Simulation summary

compound, symmetry, method, result
tetragonal IrNi2, I4/mmm, DFT (r2SCAN), magnetisation 0.73 T; spin polarisation at Fermi level -37 %
trigonal ScCaRbBr6, P-31c, r2SCAN+rVV10, mean Bader basin volume (Rb) 29.5 Å³; mean Bader basin volume (Ca) 13.7 Å³; mean Bader basin volume (Sc) 10.4 Å³; mean Bader basin volume (Br) 42.7 Å³
Y2MgVO6, R-3, r2SCAN+U shifted to the HSE06 gap, onset of direct absorption at 1 per μm 2.92 eV; computed onset above band gap 0.14 eV; onset of direct absorption at 10 per μm 2.93 eV; direct absorption at 589 nm 0.00 per μm; efficiency of an ideal solar cell 0.5 μm thick by direct absorption 3.1 %
Sc2AgAl2, P4/mbm, DFT (r2SCAN), permittivity at 633 nm (ε1) -0.94; permittivity at 633 nm (ε2) 18
rhombohedral Mn7F16, R-3, r2SCAN+U, formation energy -2.86 eV per atom
C13H15NO3, P-1, r2SCAN+rVV10 shifted to the HSE06 gap, refractive index at long wavelengths 1.75; electronic permittivity 3.07; refractive index at 589 nm 1.80; birefringence at long wavelengths 0.373; birefringence at 589 nm 0.444; Abbe number 20
trigonal PtBiTeO6, P-31c, DFT (r2SCAN), permittivity at 633 nm (ε1) 5.2; permittivity at 633 nm (ε2) 0.09
orthorhombic ZnCu2F6, Pnnm, DFT (r2SCAN), electron mass (along c) 24 m_e; electron mass (along a) 30 m_e
C14H12Cl3N5Os, C2/c, DFT (r2SCAN), r2SCAN gap without the coupling 1.98 eV
orthorhombic OsSr2O5, Pnma, DFT (r2SCAN), distance to the next valence band of its spin 0.00 eV
orthorhombic BiRh, Pnma, DFT (r2SCAN), colour CIELAB (L*) 76; colour CIELAB (a*) 1; colour CIELAB (b*) 3; colour CIELAB (C*) 3
tetragonal Ni2ZnO4, I41/a, r2SCAN+U, effective density of valence states at 300 K 6.3e+19 per cm³; distance to the next valence band of its spin 0.00 eV; distance to the valence top of the other spin 1.07 eV
monoclinic HgCs2GeS4, C2, r2SCAN+rVV10 shifted to the HSE06 gap, refractive index at long wavelengths 2.17; electronic permittivity 4.69; refractive index at 589 nm 2.28; birefringence at long wavelengths 0.238; birefringence at 589 nm 0.264; Abbe number 13
LiCuNp2O2Te2, P-4m2, r2SCAN shifted to the HSE06 gap, refractive index at long wavelengths 2.73; electronic permittivity 7.43; refractive index at 589 nm 3.01; birefringence at long wavelengths 0.051; birefringence at 589 nm 0.116; onset of direct absorption at 1 per μm 2.49 eV
triclinic IrFeSrO5, P-1, r2SCAN+U, formation energy -1.79 eV per atom
cubic FeCuF6, Fm-3m, r2SCAN+U, magnetisation 0.32 T